{"compound": "copper(I) tetracyanoborate", "space_group": "P4̄3m", "system": "-2.4% isotropic strain within the (001) plane", "method": "DFT-PBEsol", "lowest ω_opt(Γ) (< 0 if imaginary) [cm-1]": 84.83, "direction-averaged optical dielectric constant": 3.287, "long-wavelength index of refraction (isotropic average)": 1.813, "birefringence Δn (ne − no)": 0.050}
{"compound": "Br1 Cl1 H2 Na4 O2", "space_group": "Pm", "method": "DFT-PBEsol", "lowest ω_opt(Γ) (< 0 if imaginary) [cm-1]": 62.98}
{"compound": "palmierite-type barium orthovanadate", "system": "-0.5% isotropic strain within the (0001) plane", "method": "DFT-PBEsol", "lowest ω_opt(Γ) (< 0 if imaginary) [cm-1]": 32.31, "direction-averaged optical dielectric constant": 4.046, "long-wavelength index of refraction (isotropic average)": 2.011, "birefringence Δn (ne − no)": 0.012}
{"compound": "lead diselenide", "space_group": "Pa3̄", "system": "+2.4% isotropic strain within the (111) plane", "method": "DFT-PBEsol", "lowest ω_opt(Γ) (< 0 if imaginary) [cm-1]": 10.19}
{"compound": "fluorite-type PtIn₂", "system": "+2.4% equibiaxial strain in (111), other strain components zero", "method": "DFT-PBEsol", "lowest ω_opt(Γ) (< 0 if imaginary) [cm-1]": 119.0}
{"compound": "Be4 O1 S3", "space_group": "P4̄3m", "method": "DFT (LDA)", "lowest ω_opt(Γ) (< 0 if imaginary) [cm-1]": 241.5, "direction-averaged optical dielectric constant": 5.292, "long-wavelength index of refraction (isotropic average)": 2.300, "birefringence Δn (ne − no)": 0.000}
{"compound": "MgYCuZn", "space_group": "F-43m", "system": "on the lattice of MgScCuZn", "method": "hybrid DFT (HSE06)", "lowest ω_opt(Γ) (< 0 if imaginary) [cm-1]": 122.0}
{"compound": "Br1 Cl1 Sr1", "space_group": "R3̄m", "system": "same cell size and shape as BaClBr", "method": "optB88-vdW", "lowest ω_opt(Γ) (< 0 if imaginary) [cm-1]": 52.29}
{"compound": "Cl4 Na2 Pb1", "space_group": "Cmmm", "method": "DFT-PBEsol", "lowest ω_opt(Γ) (< 0 if imaginary) [cm-1]": 40.83, "direction-averaged optical dielectric constant": 3.111, "long-wavelength index of refraction (isotropic average)": 1.764}
{"compound": "ordered Mg₀.₂Cd₀.₈O", "space_group": "I4/m", "method": "SevenNet-0 (machine-learned potential)", "lowest ω_opt(Γ) (< 0 if imaginary) [cm-1]": 65.10}
{"compound": "Hg4S3Se", "space_group": "P3m1", "method": "DFT (r2SCAN)", "lowest ω_opt(Γ) (< 0 if imaginary) [cm-1]": 17.99}
{"compound": "ordered Zn₁.₅Hg₀.₅WO₄", "space_group": "P1", "system": "+1.2% [001] uniaxial strain", "method": "DFT-PBEsol", "lowest ω_opt(Γ) (< 0 if imaginary) [cm-1]": 32.08, "direction-averaged optical dielectric constant": 7.086, "long-wavelength index of refraction (isotropic average)": 2.662}
{"compound": "iron monoboride", "space_group": "Cmcm", "system": "+2.4% isotropic strain within the (001) plane", "method": "DFT-PBEsol", "lowest ω_opt(Γ) (< 0 if imaginary) [cm-1]": 217.1}
{"compound": "Cu2 La1 P2", "space_group": "P3̄m1", "method": "PET-MAD-S 1.6 (machine-learned potential)", "lowest ω_opt(Γ) (< 0 if imaginary) [cm-1]": 87.14}
{"compound": "Mo2 Ta3", "space_group": "R3̄m", "method": "DFT (r2SCAN)", "lowest ω_opt(Γ) (< 0 if imaginary) [cm-1]": 139.1}
{"compound": "Co1 I6 Pb2", "space_group": "C2/m", "method": "rVV10", "lowest ω_opt(Γ) (< 0 if imaginary) [cm-1]": 13.01}
{"compound": "MgRuPb2O6", "space_group": "C2/m", "method": "MACE-MPA-0 (machine-learned potential)", "lowest ω_opt(Γ) (< 0 if imaginary) [cm-1]": 47.15}
{"compound": "Hg1 Pt1 Ti1", "space_group": "P4/nmm", "system": "same cell size and shape as TiPtAu", "method": "DFT-PBEsol", "lowest ω_opt(Γ) (< 0 if imaginary) [cm-1]": 52.51}
{"compound": "Ag1 Ga1 Hf1", "space_group": "P6̄m2", "method": "DFT-PBEsol", "lowest ω_opt(Γ) (< 0 if imaginary) [cm-1]": 85.02}
{"compound": "ordered CaSe₀.₂₅S₀.₅Te₀.₂₅", "space_group": "Pmmm", "method": "DFT-PBEsol", "lowest ω_opt(Γ) (< 0 if imaginary) [cm-1]": 73.90, "direction-averaged optical dielectric constant": 5.829, "long-wavelength index of refraction (isotropic average)": 2.414}
{"compound": "Hf2ZrGa3Al6", "space_group": "Fmmm", "system": "-0.8% biaxial strain in the (001) plane", "method": "DFT (r2SCAN)", "lowest ω_opt(Γ) (< 0 if imaginary) [cm-1]": 72.52}
{"compound": "H1 I1 O1 Sr1", "space_group": "P6₃mc", "system": "at p = 6 GPa", "method": "DFT-PBEsol", "lowest ω_opt(Γ) (< 0 if imaginary) [cm-1]": 37.16, "direction-averaged optical dielectric constant": 3.936, "long-wavelength index of refraction (isotropic average)": 1.984, "birefringence Δn (ne − no)": -0.034}
{"compound": "As1 Rh1 Se1", "space_group": "P2₁3", "method": "DFT-PBEsol", "lowest ω_opt(Γ) (< 0 if imaginary) [cm-1]": 123.0, "average lattice thermal conductivity at 300 K [W m⁻¹ K⁻¹]": 28.23, "isotopically pure lattice thermal conductivity κ_pure at 300 K, averaged over x, y and z [W m⁻¹ K⁻¹]": 29.88}
{"compound": "Ga1 Ir1 Mg1", "space_group": "I4mm", "system": "+2% isotropic strain within the (001) plane", "method": "DFT (LDA)", "lowest ω_opt(Γ) (< 0 if imaginary) [cm-1]": 162.4}